C26H16N8O4 (space group P-1, no. 2) by r2SCAN+rVV10 → electron effective mass at 3° from [110] 2.2 m0, effective mass of electrons at an angle of 24° to the crystallographic a axis 5.4 m0
C21H16ClNO (space group P-1, no. 2) by r2SCAN+rVV10 → electron effective mass at 14° from [01−1] 3.8 m0, electron effective mass at 29° from [1−1−1] 10 m0, electron effective mass at 7° from [111] 16 m0
Y2MgPtO6 (space group P21/c) by DFT (r2SCAN) → electron mass parallel to the b-axis 1.6 m0, electron effective mass at 10° from the normal to the ab plane 4.3 m0, effective mass of electrons at an angle of 10° to the crystallographic a axis 4.5 m0
Cs3Sr2SnBr9 (space group P-3m1, no. 164) by r2SCAN+rVV10 → electron mass m* in the basal (ab) plane 0.52 m0, me* along c 2.1 m0
CsCrUO6 (space group P21/c) by r2SCAN+U → electron mass parallel to the b-axis 20 m0
Rb3Mn2Cl2F5 (space group I4/mmm, no. 139) by r2SCAN+U → electron mass m* in the basal (ab) plane 0.51 m0, me* along c 0.44 m0
Ac2Cu2O5 (space group C2/m, no. 12) by DFT (r2SCAN) → electron mass parallel to the b-axis 2.9 m0, effective electron mass at 13° to the c direction 8.8 m0, effective mass of conduction electrons along a direction inclined 13° to the reciprocal lattice vector a* 39 m0
(UO2)2(C2O4)(OH)2·2H2O (space group P-1) by r2SCAN+rVV10 → effective mass of electrons in the [10−1] direction 15 m0
SnNbI6 (space group C2/m, no. 12) by r2SCAN+rVV10 → electron mass parallel to the b-axis 1.9 m0, electron effective mass at 2° from [10−1] 3.3 m0, electron effective mass at 6° from [101] 5.5 m0
CaOsF6 (space group R-3) by DFT (r2SCAN) → me* along c 31 m0
K2PuAl2Sb4 (space group C2/m, no. 12) by r2SCAN+rVV10 → me* along c 0.97 m0, electron mass parallel to the b-axis 1.2 m0, electron effective mass m* parallel to the reciprocal axis a* 19 m0
Ni(N2H4)3(NO3)2 (space group P-3c1, no. 165) by r2SCAN+rVV10 → electron mass m* in the basal (ab) plane 7.0 m0, me* along c 11 m0
PbTiO3 (space group Cc, no. 9) by DFT (r2SCAN) → electron mass parallel to the b-axis 0.62 m0, electron effective mass at 6° from the normal to the ab plane 0.81 m0, effective mass of electrons at an angle of 6° to the crystallographic a axis 3.3 m0
Li4MnTaO6 (space group C2, no. 5) by r2SCAN+U → effective mass of electrons at an angle of 11° to the crystallographic a axis 2.1 m0, electron effective mass at 11° from the normal to the ab plane 3.0 m0, electron mass parallel to the b-axis 3.4 m0
Ba2Cu2Te2S (space group C2/m, no. 12) by r2SCAN+rVV10 → electron mass parallel to the b-axis 0.31 m0, effective electron mass at 4° to the c direction 0.50 m0, effective mass of conduction electrons along a direction inclined 4° to the reciprocal lattice vector a* 2.5 m0
Rb4P3 (space group Cmcm, no. 63) by r2SCAN+rVV10 → effective electron mass in the a direction 0.56 m0, me* along c 1.6 m0, electron mass parallel to the b-axis 49 m0
RbSrNbSe4 (space group P21/m, no. 11) by r2SCAN+rVV10 → electron mass parallel to the b-axis 0.65 m0, effective mass of electrons in the [10−1] direction 1.7 m0, electron effective mass at 15° from [101] 3.6 m0
RbVSbI6 (space group P312) by r2SCAN+U+rVV10 → electron mass m* in the basal (ab) plane 1.5 m0, me* along c 1.0 m0
NdAlGe2O7 (space group P21/c, no. 14) by DFT (r2SCAN) → electron mass parallel to the b-axis 0.39 m0, effective electron mass at 10° to the c direction 0.41 m0, effective mass of conduction electrons along a direction inclined 10° to the reciprocal lattice vector a* 0.45 m0
Cu3O2(AsO4) (space group Cmc21, no. 36) by DFT (r2SCAN) → me* along c 1.0 m0, effective electron mass in the a direction 25 m0, electron mass parallel to the b-axis 43 m0
Ba3Si2B6O16 (space group P-1, no. 2) by DFT (r2SCAN) → electron effective mass at 33° from the normal to the ab plane 0.52 m0, effective mass of electrons at an angle of 33° to the crystallographic a axis 0.67 m0, electron effective mass at 9° from the b axis 0.79 m0
Ba3Ta2O8 (space group R-3m) by DFT (r2SCAN) → electron mass m* in the basal (ab) plane 0.40 m0, me* along c 0.62 m0
MgV6O5F19 (space group P1, no. 1) by r2SCAN+U+rVV10 → effective mass of electrons in the [110] direction 25 m0
Ag4RhF7 (space group C2/m, no. 12) by DFT (r2SCAN) → electron mass parallel to the b-axis 0.29 m0, effective mass of conduction electrons along a direction inclined 10° to the reciprocal lattice vector a* 11 m0, effective electron mass at 10° to the c direction 17 m0
K3Ca2NpO6 (space group C2/m, no. 12) by DFT (r2SCAN) → effective electron mass in the a direction 7.2 m0, electron mass parallel to the b-axis 9.8 m0
NaNb3O8 (space group Ibam, no. 72) by DFT (r2SCAN) → effective electron mass in the a direction 0.89 m0, electron mass parallel to the b-axis 2.0 m0, me* along c 5.3 m0
CsAuPuSe3 (space group Cmcm) by r2SCAN+rVV10 → effective electron mass in the a direction 3.3 m0, me* along c 43 m0
CaLa2S2F4 (space group I4/mmm) by DFT (r2SCAN) → electron mass m* in the basal (ab) plane 0.42 m0, me* along c 2.7 m0
C15H11AgCl3N5O3 (space group P-1) by r2SCAN+rVV10 → effective electron mass at 17° to the c direction 2.5 m0, effective mass of electrons at an angle of 8° to the crystallographic a axis 7.4 m0, effective mass of electrons (18° from the normal to the a–c plane) 10 m0
Pb2MnBr6 (space group C2/m, no. 12) by r2SCAN+U+rVV10 → electron mass parallel to the b-axis 0.36 m0, effective electron mass at 24° to the c direction 0.97 m0, electron effective mass at 4° from [10−1] 1.6 m0
AgSO3F (space group P21, no. 4) by DFT (r2SCAN) → effective mass of electrons at an angle of 4° to the crystallographic a axis 0.49 m0, electron mass parallel to the b-axis 0.53 m0, electron effective mass at 4° from the normal to the ab plane 0.63 m0
Na2TaNbSe4 (space group P-6m2, no. 187) by DFT (r2SCAN) → electron mass m* in the basal (ab) plane 0.77 m0, me* along c 0.41 m0